DFT results

crystal; symmetry; system; theory; remark; result
Ge2BiSb3S8; Cm; -; rev-vdW-DF2; doubtful: the gap is so narrow that the bands may be inverted; me* 1.88 m_0
Sn2CoRu; P21, No. 4; -1% biaxial strain in the (010) plane; PBE; doubtful; "density of states N(E) averaged over approximately EF ± 0.2 eV 0.523 states/eV per atom; spin polarization ratio near the Fermi energy -49.74 %"